Calculated properties

According to r²SCAN, CoNi4GeTe2 (R3m) has a formation energy of -0.03 eV/atom.